wurtzite CdSe was studied in PBEsol, where its lowest zone-centre optic mode frequency (negative when imaginary) equals 33.04 cm-1.
GaInSe$_2$ [R3m] was studied in r²SCAN+D3(BJ)-ATM, where its lowest zone-centre optic mode frequency (negative when imaginary) equals 48.69 cm-1.
Within PBE, Ag$_2$Li [Fd-3m] is found to have a lowest zone-centre optic mode frequency (negative when imaginary) of 20.68 cm-1.
NV [P6$_3$/mmc] was studied in GFN1-xTB (tight binding), where its lowest zone-centre optic mode frequency (negative when imaginary) equals 121.2 cm-1.